{"compound": "Cs4PdP2Se8", "space_group": "P21/c", "method": "r2SCAN+rVV10", "nearest neighbours (P–Se) [Å]": 2.16, "nearest neighbours (Pd–Se) [Å]": 2.46, "nearest neighbours (Cs–Pd) [Å]": 3.51, "nearest neighbours (Cs–Se) [Å]": 3.59}